First-principles data

## Sc4As3Te [No. 65], S(Te) center, 1 out of 4
r2SCAN results
lattice constant a: 7.840 Å
lattice constant b: 11.08 Å
lattice constant c: 3.909 Å
mean distance from the doped site to its 6 nearest neighbours: 2.733 Å
change in volume per atom: -2.117 %

## Ti3Ni4As4 [No. 121], P(As) center (site 2 of 2), 1 out of 12
r2SCAN results
lattice constant a: 5.561 Å
lattice constant c: 11.03 Å
mean distance from the doped site to its 4 nearest neighbours: 2.325 Å
change in volume per atom: -0.662 %

## Sc5AlN6 [No. 47]
r2SCAN results
lattice constant a: 3.126 Å
lattice constant b: 4.463 Å
lattice constant c: 9.374 Å

## Nb3V4Sn2 [P-3m1]
r2SCAN results
lattice constant a: 4.523 Å
lattice constant c: 8.342 Å
density: 8.089 g/cm³
mean distance to the nearest neighbour: 2.655 Å
shortest distance between two atoms: 2.463 Å

## WC-type niobium mononitride [No. 187], Sn(Nb) center, 1 out of 18
r2SCAN results
lattice constant a: 2.959 Å
lattice constant c: 2.896 Å
mean distance from the doped site to its 6 nearest neighbours: 2.366 Å
change in volume per atom: 1.117 %

## YMnC2 [No. 194], Ge(C) center, 1 out of 16
PBEsol results
lattice constant a: 3.397 Å
lattice constant c: 9.542 Å
mean distance from the doped site to its nearest neighbour: 1.882 Å
change in volume per atom: 3.970 %

## MnB2GeO6 [R-3], Si substituting for B, 1 in 8
r2SCAN results
lattice constant a: 4.679 Å
lattice constant c: 15.08 Å
mean distance from the doped site to its 3 nearest neighbours: 1.675 Å
change in volume per atom: 4.022 %

## Nb6SnSe8 [P-3], Cl substituting for Se (6-fold site), 1 in 16
PBEsol results
lattice constant a: 9.917 Å
lattice constant c: 3.442 Å
mean distance from the doped site to its 6 nearest neighbours: 2.710 Å
change in volume per atom: -0.032 %

## MoIrO6 [No. 128]
PBEsol results
lattice constant a: 5.309 Å
lattice constant c: 7.511 Å

## tetragonal ruthenium sesquisilicide
r2SCAN results
lattice constant a: 5.572 Å
lattice constant c: 8.864 Å
density: 6.913 g/cm³
mean distance to the nearest neighbour: 2.328 Å
mean distance from Ru to its 6 nearest neighbours: 2.443 Å
expt.: a = 5.52 Å (tetragonal), density = 6.96 g/cm³ (tetragonal, 300 K)

## copper germanium sulfide [No. 44], O(S) center (next to 2 Cu and 2 Ge), 1 out of 15
r2SCAN results
lattice constant a: 3.715 Å
lattice constant b: 11.13 Å
lattice constant c: 5.293 Å
mean distance from the doped site to its 4 nearest neighbours: 2.516 Å
change in volume per atom: -0.300 %

## Sc3GeN [No. 63], Hf(Sc) center (14-fold site), 1 out of 18
r2SCAN results
lattice constant a: 3.368 Å
lattice constant b: 11.43 Å
lattice constant c: 8.665 Å
mean distance from the doped site to its 2 nearest neighbours: 2.219 Å
change in volume per atom: -0.324 %